Calculations on orthorhombic Tb3ZrAs4 [Cmmm] with HSE yield a DOS near EF (about ±0.2 eV) of 0.217 states/eV per atom, a degree of spin polarisation around EF of 1.01 % and a maximum site-projected spin moment of 6.040 μB.
Calculations on TaVNi6 [Pmm2] (+2.4% biaxial strain in the (010) plane) with r²SCAN yield a volume per atom of 11.8 Å3/atom.
With HSE, we obtain for orthorhombic MgCd3Ga5 [Fmm2] (shear strain of +2.4% between the [100] and [001] directions) a DOS near EF (about ±0.2 eV) of 0.326 states/eV per atom, a total energy per atom referenced to zero strain of 0.330 meV/atom and a shear stress of 0.317 GPa.
With TM, we obtain for cubic Mo3Al2C [P4_132] (under biaxial strain of +3% in the (110) plane, other dimensions fixed) a DOS near EF (about ±0.4 eV) of 0.669 states/eV per atom.